DFT results

r²SCAN run on SmTiPt6 (P4/mmm), (111) surface finished: surface formation energy = 1.96 J/m2
r2SCAN+U run on wolframite-type MnMoO4 finished: free energy of adsorption ΔG_ads of OH = 1.21 eV, overpotential for the oxygen evolution reaction (OER) = 0.94 V, reaction Gibbs energy ΔG of the OH-to-O step = 2.17 eV
r²SCAN run on EuPb (P4/mmm) finished: net spin moment = 0.00 μ_B/atom
r²SCAN run on orthorhombic YPdCd2(130) (Cmcm, no. 63) finished: WF = 3.85 eV